Computed values

crystal; system; theory; remark; reaction energy (from the separated reactants to the separated products) [eV]; desorption energy of the gaseous product [eV]
amorphous Al2O3 surface with an OH density of 7.2 nm⁻²; reaction O-H* + CoCp2 → O-Co(C5H5)* + CpH (CoCp2 = bis(cyclopentadienyl)cobalt), 1.11 nm² of surface per supercell; optB88-vdW//r2SCAN+rVV10; "not checked against measurements; its electronic state is in doubt; one patch of a glass that a learned potential made; the slab has a lower form"; 1.11; 1.32